Computed values

B2 Fe1 Mn1 (Pmn2<sub>1</sub>), (100) slab, 5.9 Å film
functional: PBEsol
DOS near E<sub>F</sub> (about ±0.2 eV): 0.521 states/eV per atom
spin polarization near E<sub>F</sub>: -51.85 %
largest single-site spin moment (m<sub>max</sub>): 2.455 μB

titanium monosilicide (TiSi) (Cmmm), (010) slab, 10.3 Å film
functional: r²SCAN
DOS near E<sub>F</sub> (about ±0.2 eV): 0.676 states/eV per atom